hexagonal close-packed Nb was studied in DFT-LDA, where its DOS within ~0.2 eV of E_F equals 1.332 states/eV per atom and its Fermi velocity averaged over the Fermi surface equals 4.951 10⁵ m/s. Sr2N (space group R-3m) was studied in GGA-PBE, where its DOS within ~0.2 eV of E_F equals 0.332 states/eV per atom, its Fermi velocity averaged over the Fermi surface equals 4.560 10⁵ m/s, its intraband plasma frequency ω_p (isotropic average) equals 2.489 eV, its free-carrier plasma energy in the ab plane equals 2.954 eV, its bare c-axis plasma frequency ω_p,c equals 1.061 eV and its direction-averaged ρλ equals 36.73 10⁻¹⁶ Ω m². Within DFT-LDA, intermetallic Fe2Co4InAl (space group R-3m, #166) (+3.6% (0001) biaxial strain) (remark: doubtful) is found to have a DOS within ~0.2 eV of E_F of 0.392 states/eV per atom and a spin polarization near the Fermi level of 6.20 %. Within r2SCAN meta-GGA, Zr5CN4 (space group C2/m, #12) (+1.6% (100) biaxial strain) is found to have a DOS within ~0.2 eV of E_F of 0.290 states/eV per atom, an E_strain of 9.598 meV atom⁻¹ and a half-trace of the in-plane stress tensor (compression negative) of 7.870 GPa. Within GGA-PBE, intermetallic Ta2WMo2 (space group Fmmm, #69) (uniaxial strain ∥ [001]: +1.6%) is found to have a DOS within ~0.2 eV of E_F of 0.556 states/eV per atom. the lead bismuth tin oxide PbBi2SnO6 (space group P4/mmm, #123) was studied in DFT-LDA, where its DOS within ~0.2 eV of E_F equals 0.168 states/eV per atom. Within r2SCAN meta-GGA, SbTaBi2Cl2 (space group P-6m2, #187) is found to have a DOS within ~0.2 eV of E_F of 0.416 states/eV per atom. TaSF2 (space group P4/mmm, #123) (+2% (001) biaxial strain) was studied in GGA-PBE, where its DOS within ~0.2 eV of E_F equals 0.497 states/eV per atom and its Fermi velocity averaged over the Fermi surface equals 4.765 10⁵ m/s.